DFT results

Formula; Method; r(Zr-F), leaving ligand, reactant geometry [angstrom]; Total Wiberg-Mayer bond order to the dissociating ligand; Relaxed stretching force constant of the bond being broken [N/m]; q_Bader(leaving ligand) in the reactant [e]; Vertical bond dissociation energy, electronic energy only [kJ mol⁻¹]
gas-phase reaction ZrF3 → ZrF2 + F; PBE0-D3(BJ); 1.900; 0.84; 390; -0.72; 666